Calculated properties

TiSi2 (space group Fddd), 0.2 at.% excess Si, with a the shortest axis and c the longest; RPBE + dilute-defect thermodynamics (remark: the same calculation in r2SCAN missed its lab check on diffusion in compounds; a lower path may exist); effective activation energy at 300 °C of diffusion by the divacancy, formation plus migration (along a): 4.68 eV
dissociation of adsorbed Al(C2H5)(CH3) into adsorbed Al(C2H5) and CH3 on the Al-terminated Al3Ta(110) surface; r²SCAN+rVV10//rev-vdW-DF2 (remark: the same calculation in rev-vdW-DF2 missed its lab check; the saddle has no imaginary mode on a rigid slab); activation barrier from the adsorbed reactant: 0.38 eV
N vacancy near the Si3N4/GaN interface, polar faces of GaN, amorphous Si3N4 on GaN(0001) (Ga face), interface no. 1, 1.2 Å from the interface into the Si3N4, nearest neighbours 1 Ga + 2 Si; hybrid DFT (HSE06) (remark: one site in one model; a metastable level; the glass itself may hold the carrier; this method missed its lab check; includes rebonding); vertical level above valence band of GaN (charge +2 to +1): 2.16 eV; relaxation energy after the vertical transition (charge +2 to +1): 1.61 eV; mass-weighted displacement ΔQ between the charge states (+2/+1): 7.3 amu^½ Å
amorphous TiO2 with 4.1 OH per nm², reaction O-H* + Ru(tmm)(CO)3 → O-Ru(CO)3(tmm·H)* (Ru(tmm)(CO)3 = tricarbonyl(trimethylenemethane)ruthenium) at a full inhibitor layer of acetic acid (bound by AcOH + OH* → C2H3O2* + H2O; 4.1 per nm²), less one molecule per cell,, 1.46 nm² cell, gas at 10 Pa; transition-state theory on optB88-vdW//r²SCAN+rVV10 (remark: not checked against measurements; one patch of a glass that a learned potential made; with estimated vibrations); Arrhenius activation energy of the reaction from the adsorbed state (250 °C): 1.00 eV; log10 of the rate constant of the reaction from the adsorbed state in s⁻¹ (250 °C): 2.7; log10 of the reverse rate constant in s⁻¹ (250 °C): 1.1; log10 of the forward rate per site in s⁻¹, ignoring the reverse reaction (250 °C): -2.3
gas-phase dissociative ionization e⁻ + InMe2(OSiMe3) → InMe(OSiMe3)⁺ + CH3 + 2 e⁻; B2GP-PLYP-D3(BJ)//ωB97X-D3(BJ) (remark: not checked against measurements); thermochemical threshold energy at 0 K: 8.97 eV
amorphous In-Ga-Zn-O (In:Ga:Zn = 1:4:1), O atom (bonded to 1 In and 2 Ga; 3.06 Å from the defect) at an O vacancy holding one H (charge +1; as H on metal; the missing O was bonded to 3 Ga; nearest metals Ga at 1.8 Å, Ga at 2.0 Å, Ga at 2.2 Å, Ga at 3.1 Å and Zn at 3.1 Å); DFT (r2SCAN) (remark: such values missed their lab check; a learned potential made the glass); quadrupole coupling C_Q of ¹⁷O: 5.48 MHz; field-gradient asymmetry η: 0.67
MoCp(CO)2(NO) adsorbed on Mo(110) precovered with 1.7 (Cp) per nm², 1.75 nm² cell; rev-vdW-DF2 (remark: an adsorbed state may be short-lived; it may split as it lands); net Bader charge on the adsorbate: -3.04 e; work function change on adsorption: -0.09 eV; highest harmonic wavenumber of the adsorbate: 3156 cm-1
Rh5 cluster adsorbed on clean RuAl(110), lowest-energy non-flat-lying structure; DFT-PBEsol; shortest Rh-Rh distance within the cluster: 2.56 Å; shortest distance to a surface Al atom: 2.40 Å; net Bader charge on the cluster: -1.63 e; net Hirshfeld spin moment on the cluster: 0.0 μB; adhesion energy against the free cluster frozen in this shape (positive if bound): 12.79 eV
amorphous SiO2 (1.4 free OH per nm²), ligand transfer O* + SF4 → O-SF3* + F*, which hands F to a top Si atom (originally bonded to 4 O), 1.45 nm² slab cell; r²SCAN+rVV10 (remark: not checked against measurements; one patch of a glass that a learned potential made; other bonds change too; the site is in a strained three-membered ring; the surface is metastable, as it has a lower form); reverse barrier: 1.80 eV
ZnO, lanthanum-for-zinc substitution, defect charge +1, conc. 1E20 cm-3, w/o free-carrier scattering, directional avg.; PBEsol (partly with r²SCAN force constants) + T-matrix and Boltzmann transport (remark: the same calculation in r2SCAN missed its lab check on dopants that give free carriers); lattice thermal conductivity at 300 K (with only the defect's mass change): 35.6 W/(m K)
AlN, boron-for-aluminum substitution complexed with an aluminum vacancy defect, charge 0, spin 3/2, about C1 symmetry, nucleus: N with 1 B at 1.59 Å and 2 Al at 1.93 to 1.94 Å, with the most spin; r²SCAN on HSE06 geometries; quadrupole coupling eQVzz/h of ¹⁴N: 4.28 MHz; net spin on the atom (in its Voronoi cell): 0.768 electrons
CN adsorbate on γ-phase TiAl(110) with Al termination; rev-vdW-DF2 (remark: this method missed its lab check); formation energy (against CH4(g), NH3(g) and H2(g)): 1.34 eV
gaseous B(vinyl)3, name: trivinylborane; ωB97M-V//ωB97X-D3(BJ); change in the cation's energy on relaxing from the neutral's geometry: -0.76 eV; change in the anion's energy on relaxing from the neutral's geometry: -0.08 eV
low-density amorphous InGaZnO4 (5.53 g/cm³), O atom (bonded to 1 In, 1 Ga and 1 Zn at 1.83 to 2.12 Å), defect-free quenched configuration #8; LAK on r²SCAN geometries (remark: such values missed their lab check; a learned potential made the glass); quadrupole coupling C_Q of ¹⁷O: 5.18 MHz
wurtzite GaN doped with 50% Sc on the cation sites, (0001) film with ε_xx = ε_yy = +1% in the film plane, one Ga24Sc24N48 SQS supercell, all dipoles reversed together via the layered hexagonal structure; DFT (r2SCAN) (remark: the same calculation in r2SCAN+rVV10 missed its lab check; real films switch at far lower fields); intrinsic coercive field from the path's steepest slope (forward): 13.7 MV/cm; intrinsic coercive field from the path's steepest slope (backward): 13.4 MV/cm
clean (111) face of CoSi2 exposing a Si-Co-Si triple layer, tetrakis(dimethylamido)hafnium adsorbed, in-plane cell area 1.10 nm²; RPBE//r²SCAN+rVV10 (remark: not checked against measurements); molecular adsorption energy (negative if bound): -0.08 eV
ScRu3C (space group Pm-3m, no. 221); LAK (remark: not checked against measurements); ballistic conductance per area (across the (001) plane): 0.566 ×10¹⁵ S/m²; ballistic conductance per area (across the (110) plane): 0.512 ×10¹⁵ S/m²; ballistic conductance per area (across the (111) plane): 0.515 ×10¹⁵ S/m²; ballistic conductance per area (mean over all planes): 0.530 ×10¹⁵ S/m²
perovskite-structured CdSnO3, Pnma, stress-free, axes a_pc ≤ b_pc ≤ c_pc; DFT-PBEsol (remark: the same calculation in r2SCAN+rVV10 missed its lab check; the gap is narrow, which makes responses unsure); soft-mode share of the ionic permittivity along a: 0.11; soft-mode share of the ionic permittivity along b: 0.11; soft-mode share of the ionic permittivity along c: 0.91
LiIr (space group P-6m2, no. 187), r²SCAN geometry; r²SCAN + Boltzmann transport with a constant mean free path (remark: this method missed its lab check; so anisotropic that a polycrystal's value can lie far from the mean; numerically unsure, as it hardly conducts in one direction); apparent carrier density from the size of the mean Hall coefficient at 295 K: 4.73 ×10²² cm⁻³
wurtzite AlN with Sc on 41.7% of the cation sites, stress-free, one quasi-random Al28Sc20N48 cell, lowest unconstrained path found for polarization reversal in 48 formula units; HSE06 on r²SCAN+rVV10 geometries (remark: not checked against measurements; its saddle is one of uniform reversal); switching barrier: 37.1 meV per formula unit
[Zn(CHN4)(H2O)5]+ in water, octahedral, singlet, ligand bound by 1 ring N; ligand, in any protonation state: tetrazolate; ωB97M-V/SMD//B3LYP-D4 with no outer waters; intrinsic atomic orbital charge on Zn: 1.56 e; intrinsic atomic orbital charge on the tetrazolate ligand: -0.83 e; mean intrinsic atomic orbital charge per water ligand: 0.05 e; intrinsic atomic orbital charge on the most positive H: 0.434 e
oxygen vacancy with incorporated nitrogen near the interface of amorphous SiO2 on amorphous InGaZnO4, model 2, 6.6 Å from interface 1 on the amorphous InGaZnO4 side; hybrid DFT (HSE06) (remark: one site in one model; a metastable level; the glass itself may hold the carrier; a nearby site is lower; a lower state of another sort isn't counted; includes a wider rearrangement of the stack; this method missed its lab check); transition level above valence band of amorphous InGaZnO4 (+2/+1): 1.64 eV
clean (111) surface of copper, reaction Hf(OtBu)4 → C16H35HfO4* + H* (by C-H scission; Hf(OtBu)4 = tetrakis(tert-butoxo)hafnium) at a full inhibitor layer of acetylacetone (enol) (bound by Hacac → C5H7O2* + ½ H2; 2.7 per nm²), less one molecule per cell,, supercell area 1.48 nm², p_gas = 10 Pa; transition-state theory on rev-vdW-DF2//r²SCAN+rVV10 (remark: not checked against measurements; the inhibitors move aside, over an unknown barrier; with estimated vibrations); log10 of the rate constant of the reaction from the adsorbed state in s⁻¹ (250 °C): -1.6
aqueous equilibrium [Cu(SO4)(H2O)2]⁻ + SO4²⁻ ⇌ [Cu(SO4)2]³⁻ + 2 H2O, ligand, in any protonation state: sulfate; PBE0-D3(BJ)/SMD//B3LYP-D4 with 12 explicit outer waters (remark: the same calculation in ωB97M-V/SMD missed its lab check; the method's mean absolute error on like measurements is 2.2 log units); log10 of the binding constant at 25 °C: -2.0